{"compound": "YSc4Pd5", "space_group": "P4/mmm", "system": "(101) surface, 9.8 Å film", "method": "hybrid DFT (HSE06)", "work function φ [eV]": 3.6}
{"compound": "Ir-Ni-Cu-Al compound Ir2NiCu2Al5", "space_group": "Amm2", "system": "(010) slab, 8.3 Å thick layer", "method": "DFT (r2SCAN)", "work function φ [eV]": 4.8}
{"compound": "TbB2", "space_group": "P6/mmm", "system": "(11-20) surface, 8.0 Å film", "method": "DFT-PBEsol", "work function φ [eV]": 2.9}
{"compound": "hafnium ruthenium silicide Hf2RuSi2", "space_group": "P4/mbm", "system": "(100) slab, 18.8 Å thick layer", "method": "hybrid DFT (HSE06)", "work function φ [eV]": 4.2}
{"compound": "zirconium tantalum carbide Zr4TaC4", "space_group": "I4/m", "system": "(100) slab, 14.5 Å thick layer", "method": "r²SCAN+SOC", "work function φ [eV]": 3.2}
{"compound": "Ba-Pd-Sn compound BaPdSn", "space_group": "P2_13", "system": "(001) slab, 14.2 Å thick layer", "method": "DFT (r2SCAN)", "work function φ [eV]": 3.3}
{"compound": "Mg-Zr-Rh compound MgZr3Rh4", "space_group": "R-3m", "system": "(11-20) slab, 4.6 Å thick layer", "method": "DFT-PBEsol", "work function φ [eV]": 4.0}
{"compound": "Ir-Pd-Ga compound Ir2PdGa3", "space_group": "P4/mmm", "system": "(110) slab, 8.2 Å thick layer", "method": "DFT (r2SCAN)", "work function φ [eV]": 5.0}
{"compound": "CoS2Cl2", "space_group": "C2/m", "system": "(001) surface, 13.9 Å film", "method": "DFT (r2SCAN)", "remark": "doubtful: a missing or small moment may come from starting with too little spin, or none", "work function φ [eV]": 6.0}
{"compound": "Ba-Ag-Sn compound BaAgSn", "space_group": "P2_13", "system": "(001) slab, 14.5 Å thick layer", "method": "TASK", "work function φ [eV]": 2.9}
{"compound": "Y-Rh-Sn compound Y2RhSn", "space_group": "P2_1/m", "system": "(010) slab, 3.9 Å thick layer", "method": "optB88-vdW", "work function φ [eV]": 3.8}
{"compound": "vanadium iridium telluride V2IrTe6", "space_group": "C2/m", "system": "(100) slab, 9.6 Å thick layer", "method": "hybrid DFT (HSE06)", "remark": "doubtful", "work function φ [eV]": 5.2}